Compound & System & Functional & ΔE vs. the cubic diamond phase [meV/atom] \\
\hline
hexagonal-diamond Ge & started as lonsdaleite & PBEsol & 17.57 \\